ordered Cd₀.₅Hg₀.₅S₀.₅Te₀.₅ (112̄0) surface (No. 156), thickness t = 6.5 Å by RPBE => E_vac − E_VBM 5.32 eV
VNbO4 (P-421m) by SevenNet-l3i5 (machine-learned potential) => isotropic shear modulus μ (Hill approximation) 41.74 GPa, Hill-averaged Young's modulus 117.2 GPa, C11 254.8 GPa, C12 183.3 GPa, C13 158.1 GPa, C33 340.9 GPa
Mg₂BiSb₃O₁₂ (No. 35) by r2SCAN meta-GGA => K0 174 GPa
LiAgF₂ (100) surface (No. 31), thickness t = 9.4 Å by DFT (PBEsol) => E_vac − E_VBM 5.96 eV
RuCoGeSi (P21), (100) surface, 9.2 Å film by r2SCAN meta-GGA => net magnetic moment μ 0.10 μB per atom
ordered GaP₀.₅Sb₀.₅ (100) surface (No. 31), thickness t = 4.1 Å by DFT (PBE) => surface energy per unit area 0.35 J/m^2
InTe (No. 194), two-dimensional structure, 3 monolayers by PBE+D3(BJ) => average electron effective mass 0.31 m₀
Si-II (110) surface, thickness t = 11.9 Å by DFT-LDA (remark: doubtful: the k-mesh, or the interpolation on it, may be too coarse) => average DOS within approximately ±0.2 eV of the Fermi level 0.428 states/eV per atom
ordered ScIn₀.₂₅Ga₀.₂₅Al₀.₅O₃ (No. 146) by DFT (PBE) => mean atomic volume 11.0 Å3/atom
Sn₃ZnO₄ (No. 221) by MACE-MPA-0 (machine-learned potential) => mean atomic volume 15.9 Å3/atom
MnNbAs₂ (101̄0) surface (No. 164), thickness t = 12.4 Å by DFT (PBE) => calculated band-gap energy 0.00 eV
Hf3Nb3Al2C4 (P-3m1), Si substituting for C (next to 6 Nb), 1 in 12 by PET-MAD-S 1.6 (machine-learned potential) => ΔE_sub 2.29 eV